Simulation summary

Cu3Sb [P63/mmc]; a learned potential, at 300 K with vibrations, on a structure that the potential relaxed and DFT didn't; volume at room temperature from a machine-learned potential including vibrational effects 14.60 Å3/atom